Simulation summary

[rev-vdW-DF2] dmap adsorbed on Al/Ni-terminated NiAl(110), dmap: 1-dimethylamino-2-propoxide: d(O_ads–Al_surf), shortest = 1.90 Å, d(O_ads–Ni_surf), shortest = 2.20 Å, d(N_ads–Al_surf), shortest = 2.28 Å, intramolecular C–C bond length of the adsorbed species = 1.52 Å, carbon–oxygen bond length in the adsorbate = 1.45 Å, carbon–nitrogen bond length in the adsorbate = 1.48 Å
[r²SCAN+rVV10] butanal adsorbed on amorphous Al2O3 with 7.2 OH per nm², coverage 0.90 per nm², intact (remark: one small patch, and a learned potential made the glass; the surface is metastable, as it has a lower form): length of the shortest adsorbate-to-surface O-Al bond = 1.99 Å, maximum adsorption-induced C–O bond length change = 0.024 Å, largest change in carbon-carbon bond length on adsorption = -0.021 Å, maximum adsorption-induced C–H bond length change = -0.016 Å
[rev-vdW-DF2] H₂O(ads) on clean Al(111), coverage 0.91 per nm², intact: length of the shortest adsorbate-to-surface O-Al bond = 2.12 Å